At the r2SCAN meta-GGA level, rock-salt EuSe (space group Fm-3m) shows a cohesive energy of 4.69 eV per atom. When it is measured, the cohesive energy is 861.8 kJ/mol (atomisation enthalpy at 298.15 K, weighted average of three measurements, Knudsen effusion mass spectrometry).

At the RPA level, otavite (CdCO3) (space group R-3c) (on the r2SCAN structure) shows a cohesive energy of 4.59 eV per atom.